First-principles data

## TlGe2SbSe6 (space group P1)
r²SCAN+rVV10 results
calculated minimum direct band gap: 1.46 eV

## CaSc2O4 (space group Fd-3m)
HSE06 results
calculated minimum direct band gap: 5.80 eV